Within LDA, Rb2Zn2OSeS [Cm] (remark: doubtful: it includes the strain energy of another functional's geometry) is found to have an alloy formation enthalpy from the C2/m parent compounds Rb2Zn2OS2 and Rb2Zn2OSe2 of 4.739 meV per atom.